When cubic HfCoZnAl (space group F-43m, no. 216) is calculated with r²SCAN, the E_form is -0.35 eV atom⁻¹. When monoclinic Sr₂SmPaO₆ (space group P2₁/c, no. 14) is calculated with r²SCAN, the E_form is -3.60 eV atom⁻¹. We ran r²SCAN on Ti6CuZn5 (space group Cmmm) and found that its E_form is -0.20 eV atom⁻¹. We ran r2SCAN+rVV10 on monoclinic NaNbOBr₄ (space group C2, no. 5) and found that its E_form is -1.61 eV atom⁻¹.